[DD-PBE0 on HSE06 geometries] Si, Co–Al complex (Coᵢ–Al_Si), charge 0, spin 1, about C3v symmetry, nucleus: Si with 4 Si at 2.34 to 2.39 Å and 1 Co at 2.47 Å, 2.47 Å from the atom with the most spin, mean of 3 alike (remark: the isotropic part lacks core polarization): ²⁹Si isotropic hyperfine coupling constant = -3.90 MHz, ²⁹Si anisotropic hyperfine parameter b (with A∥ = a + 2b) = 1.02 MHz